Calculated properties

According to LC-ωPBE-D3(BJ)/SMD//B3LYP-D4 with no outer waters, the aqueous conversion of [Ce(C2H6O2)(H2O)6]³⁺ (distorted square antiprismatic, doublet, ligand bound by 2 alcohol OH, protonated at coordinated alcohol O ×2) to [Ce(C2H6O2)(H2O)7]³⁺ (square antiprismatic, doublet, ligand bound by 1 alcohol OH, protonated at alcohol O and coordinated alcohol O) (balanced by liquid water; ligand, in any protonation state: ethylene glycol) (remark: not checked against measurements) has a standard Gibbs free energy change at 25 °C of 14.6 kJ mol⁻¹.
At the r2SCAN-D4/SMD//B3LYP-D4 with no outer waters level, the aqueous conversion of [CeO(C2H5NO2)(H2O)5]²⁺ (pentagonal bipyramidal, singlet, ligand bound by 1 carboxyl O, protonated at amine N) to [CeO(C2H5NO2)(H2O)4]²⁺ (pentagonal bipyramidal, singlet, ligand bound by 2 carboxyl O, protonated at amine N) (balanced by liquid water; ligand, in any protonation state: glycinate) (remark: not checked against measurements) shows a standard Gibbs free energy change at 25 °C of -3.6 kJ mol⁻¹.
At the ωB97M-V/SMD//B3LYP-D4 with 12 explicit outer waters and a learned potential's vibrations level, the aqueous conversion of [MoO(C3H2O4)(H2O)3] (octahedral, singlet, ligand bound by 2 carboxyl O) to [Mo(C3H2O4)(OH)2(H2O)2] (octahedral, triplet, ligand bound by 2 carboxyl O) (balanced by liquid water; ligand, in any protonation state: malonate) (remark: not checked against measurements; unsure by about 10 kJ/mol) shows a standard Gibbs free energy change at 25 °C of 4.0 kJ mol⁻¹.
At the r2SCAN-D4/SMD//B3LYP-D4 with no outer waters level, the aqueous conversion of [Ca(C2H3O2)(OH)(H2O)4] (distorted capped octahedral, singlet, ligand bound by 2 carboxyl O) to [Ca(C2H3O2)(OH)(H2O)3] (octahedral, singlet, ligand bound by 2 carboxyl O) (balanced by liquid water; ligand, in any protonation state: acetate) (remark: not checked against measurements) shows a standard Gibbs free energy change at 25 °C of 2.3 kJ mol⁻¹.
According to LC-ωPBE-D3(BJ)/SMD//B3LYP-D4 with no outer waters, the aqueous conversion of [WO2(H3SiO4)2(OH)]⁻ (distorted trigonal bipyramidal, singlet, ligand bound by 2 O, protonated at O ×6) to [WO2(H2SiO4)(H3SiO4)(H2O)]⁻ (octahedral, singlet, ligand bound by 3 O, protonated at O ×5) (balanced by liquid water; ligand, in any protonation state: silicate) (remark: not checked against measurements) has a standard Gibbs free energy change at 25 °C of 14.3 kJ mol⁻¹.
According to ωB97M-V/SMD//B3LYP-D4 with 12 explicit outer waters and a learned potential's vibrations, the aqueous conversion of [Hf(C6H5O)(OH)(H2O)6]²⁺ (dodecahedral, singlet, ligand bound by 1 phenolic O) to [Hf(C6H5O)(OH)(H2O)4]²⁺ (octahedral, singlet, ligand bound by 1 phenolic O) (balanced by liquid water; ligand, in any protonation state: phenolate) (remark: not checked against measurements; unsure by about 10 kJ/mol) has a standard Gibbs free energy change at 25 °C of 33.0 kJ mol⁻¹.
According to LC-ωPBE-D3(BJ)/SMD//B3LYP-D4 with no outer waters, the aqueous conversion of [Hf(H2P2O7)(OH)2(H2O)4] (capped trigonal prismatic, singlet, ligand bound by 1 phosphoryl O, protonated at phosphoryl O ×2) to [Hf(HP2O7)(OH)(H2O)3] (pentagonal bipyramidal, singlet, ligand bound by 3 phosphoryl O, protonated at phosphoryl O) (balanced by liquid water; ligand, in any protonation state: pyrophosphate) (remark: not checked against measurements) has a standard Gibbs free energy change at 25 °C of -23.3 kJ mol⁻¹.
According to LC-ωPBE-D3(BJ)/SMD//B3LYP-D4 with no outer waters, the aqueous conversion of [Mn(H3SiO4)(OH)(H2O)4] (octahedral, sextet, ligand bound by 1 O, protonated at O ×3) to [Mn(H3SiO4)(OH)(H2O)3] (trigonal bipyramidal, sextet, ligand bound by 1 O, protonated at O ×3) (balanced by liquid water; ligand, in any protonation state: silicate) (remark: not checked against measurements) has a standard Gibbs free energy change at 25 °C of -4.5 kJ mol⁻¹.
At the ωB97M-V/SMD//B3LYP-D4 with no outer waters level, the aqueous conversion of [Cu(C6H5O3)(H2O)4]⁺ (octahedral, doublet, ligand bound by 1 carbonyl O and 1 phenolic O) to [Cu(C6H5O3)(H2O)2]⁺ (square planar, doublet, ligand bound by 1 carbonyl O and 1 phenolic O) (balanced by liquid water; ligand, in any protonation state: maltolate) (remark: not checked against measurements) shows a standard Gibbs free energy change at 25 °C of 1.8 kJ mol⁻¹.
At the PBE0-D3(BJ)/SMD//B3LYP-D4 with no outer waters level, the aqueous conversion of [Ce(C6H5O7)(OH)(H2O)4]⁻ (distorted dodecahedral, doublet, ligand bound by 1 alcohol OH and 2 carboxyl O, protonated at coordinated alcohol O) to [Ce(C6H5O7)(OH)(H2O)3]⁻ (pentagonal bipyramidal, doublet, ligand bound by 1 alcohol OH and 2 carboxyl O, protonated at coordinated alcohol O) (balanced by liquid water; ligand, in any protonation state: citrate) (remark: not checked against measurements) shows a standard Gibbs free energy change at 25 °C of -10.0 kJ mol⁻¹.
At the LC-ωPBE-D3(BJ)/SMD//B3LYP-D4 with no outer waters level, the aqueous conversion of [Fe(C3H4N2)2(OH)(H2O)3]²⁺ (octahedral, sextet, ligand bound by 2 ring N, protonated at ring N ×2) to [Fe(C3H4N2)2(OH)(H2O)2]²⁺ (trigonal bipyramidal, sextet, ligand bound by 2 ring N, protonated at ring N ×2) (balanced by liquid water; ligand, in any protonation state: pyrazole) (remark: not checked against measurements) shows a standard Gibbs free energy change at 25 °C of 17.5 kJ mol⁻¹.
According to LC-ωPBE-D3(BJ)/SMD//B3LYP-D4 with no outer waters, the aqueous conversion of [Hg(C3H2O4)(OH)(H2O)]⁻ (T-shaped, singlet, ligand bound by 1 carboxyl O) to [Hg(C3H2O4)(OH)]⁻ (T-shaped, singlet, ligand bound by 2 carboxyl O) (balanced by liquid water; ligand, in any protonation state: malonate) (remark: not checked against measurements) has a standard Gibbs free energy change at 25 °C of -1.1 kJ mol⁻¹.
At the ωB97M-V/SMD//B3LYP-D4 with no outer waters level, the aqueous conversion of [Cd(C2H4NO2)(OH)(H2O)4] (octahedral, singlet, ligand bound by 1 amine N) to [Cd(C2H4NO2)(OH)(H2O)2] (trigonal bipyramidal, singlet, ligand bound by 1 amine N and 1 carboxyl O) (balanced by liquid water; ligand, in any protonation state: glycinate) (remark: not checked against measurements) shows a standard Gibbs free energy change at 25 °C of -27.5 kJ mol⁻¹.
At the ωB97M-V/SMD//B3LYP-D4 with 12 explicit outer waters and a learned potential's vibrations level, the aqueous conversion of [MoO(NH2OH)(OH)3(H2O)] (octahedral, doublet, ligand bound by 1 O on N, protonated at amine N) to [MoO(NH2OH)(OH)3] (square pyramidal, doublet, ligand bound by 1 O on N, protonated at amine N) (balanced by liquid water; ligand, in any protonation state: hydroxylamine) (remark: not checked against measurements; unsure by about 10 kJ/mol) shows a standard Gibbs free energy change at 25 °C of 5.0 kJ mol⁻¹.
According to PBE0-D3(BJ)/SMD//B3LYP-D4 with no outer waters, the aqueous conversion of [Ge(C6H4O2)(H2O)] (trigonal pyramidal, singlet, ligand bound by 2 phenolic O) to [Ge(C6H4O2)(H2O)2] (seesaw, singlet, ligand bound by 2 phenolic O) (balanced by liquid water; ligand, in any protonation state: catecholate) (remark: not checked against measurements) has a standard Gibbs free energy change at 25 °C of 11.2 kJ mol⁻¹.
At the ωB97M-V/SMD//B3LYP-D4 with 12 explicit outer waters and a learned potential's vibrations level, the aqueous conversion of [Y(SO4)(OH)(H2O)6] (dodecahedral, singlet, ligand bound by 1 sulfuryl O) to [Y(SO4)(OH)(H2O)4] (capped trigonal prismatic, singlet, ligand bound by 2 sulfuryl O) (balanced by liquid water; ligand, in any protonation state: sulfate) (remark: not checked against measurements; unsure by about 10 kJ/mol) shows a standard Gibbs free energy change at 25 °C of 28.0 kJ mol⁻¹.
At the ωB97M-V/SMD//B3LYP-D4 with 12 explicit outer waters and a learned potential's vibrations level, the aqueous conversion of [Y(C2H7O7P2)(H2O)6]²⁺ (square antiprismatic, singlet, ligand bound by 2 phosphoryl O, protonated at alcohol O and phosphoryl O ×3) to [Y(C2H7O7P2)(H2O)8]²⁺ (tricapped trigonal prismatic, singlet, ligand bound by 1 phosphoryl O, protonated at alcohol O and phosphoryl O ×3) (balanced by liquid water; ligand, in any protonation state: 1-hydroxyethane-1,1-diphosphonate) (remark: not checked against measurements; unsure by about 10 kJ/mol) shows a standard Gibbs free energy change at 25 °C of 8.0 kJ mol⁻¹.
According to LC-ωPBE-D3(BJ)/SMD//B3LYP-D4 with no outer waters, the aqueous conversion of [Co(C3H2O4)(OH)(H2O)3] (octahedral, singlet, ligand bound by 2 carboxyl O) to [Co(C3H2O4)(OH)(H2O)3] (octahedral, quintet, ligand bound by 2 carboxyl O) (ligand, in any protonation state: malonate) (remark: not checked against measurements) has a standard Gibbs free energy change at 25 °C of 20.3 kJ mol⁻¹.
At the r2SCAN-D4/SMD//B3LYP-D4 with no outer waters level, the aqueous conversion of [Sn(C3H2O4)(OH)]⁻ (distorted trigonal pyramidal, singlet, ligand bound by 2 carboxyl O) to [Sn(C3H2O4)(OH)(H2O)]⁻ (trigonal pyramidal, singlet, ligand bound by 1 carboxyl O) (balanced by liquid water; ligand, in any protonation state: malonate) (remark: not checked against measurements) shows a standard Gibbs free energy change at 25 °C of 23.2 kJ mol⁻¹.
At the LC-ωPBE-D3(BJ)/SMD//B3LYP-D4 with no outer waters level, the aqueous conversion of [Cu(NH3)4(H2O)]³⁺ (square pyramidal, singlet) to [Cu(NH3)4(H2O)2]³⁺ (octahedral, triplet) (reaction balanced with liquid water) (remark: not checked against measurements) shows a standard Gibbs free energy change at 25 °C of 34.2 kJ mol⁻¹.
At the r2SCAN-D4/SMD//B3LYP-D4 with no outer waters level, the aqueous conversion of [Ge(H2PO4)(H2O)3]⁺ (seesaw, singlet, ligand bound by 1 phosphoryl O, protonated at phosphoryl O ×2) to [Ge(H3PO4)(OH)(H2O)]⁺ (trigonal pyramidal, singlet, ligand bound by 1 phosphoryl O, protonated at phosphoryl O ×3) (balanced by liquid water; ligand, in any protonation state: phosphate) (remark: not checked against measurements) shows a standard Gibbs free energy change at 25 °C of -5.9 kJ mol⁻¹.
At the ωB97M-V/SMD//B3LYP-D4 with no outer waters level, the aqueous conversion of [Cu(C2H3O2)3(H2O)2]⁻ (square pyramidal, doublet, ligand bound by 3 carboxyl O) to [Cu(C2H3O2)3(H2O)]⁻ (square pyramidal, doublet, ligand bound by 4 carboxyl O) (balanced by liquid water; ligand, in any protonation state: acetate) (remark: not checked against measurements) shows a standard Gibbs free energy change at 25 °C of -3.2 kJ mol⁻¹.
According to r2SCAN-D4/SMD//B3LYP-D4 with no outer waters, the aqueous conversion of [Y(C2H3O2)2(H2O)5]⁺ (tricapped trigonal prismatic, singlet, ligand bound by 4 carboxyl O) to [Y(C2H3O2)2(H2O)4]⁺ (dodecahedral, singlet, ligand bound by 4 carboxyl O) (balanced by liquid water; ligand, in any protonation state: acetate) (remark: not checked against measurements) has a standard Gibbs free energy change at 25 °C of 0.4 kJ mol⁻¹.
According to PBE0-D3(BJ)/SMD//B3LYP-D4 with no outer waters, the aqueous conversion of [Fe(C2H3O2)2(H2O)4] (octahedral, quintet, ligand bound by 2 carboxyl O) to [Fe(C2H3O2)2(H2O)3] (octahedral, quintet, ligand bound by 3 carboxyl O) (balanced by liquid water; ligand, in any protonation state: acetate) (remark: not checked against measurements) has a standard Gibbs free energy change at 25 °C of -1.4 kJ mol⁻¹.